First-principles data

Task: estimate the DFT-PBEsol result for monoclinic BaPb2Zn3O6 in C2 (remark: doubtful: the cell and its end members may not have kept one structure).
Answer: energy of mixing from BaZnO2 and PbZnO2 in the P3121 structure -5.521 meV/atom